First-principles data

At the HSE06 on r²SCAN geometries level, an O atom (bonded to 1 In, 1 Ga and 1 Zn at 1.84 to 2.02 Å) in amorphous-phase InGaZnO$_{4}$ (quenched sample no. 2, free of defects) (remark: such values missed their lab check; a learned potential made the glass) shows a C_Q (e²qQ/h) of ¹⁷O of 5.60 MHz.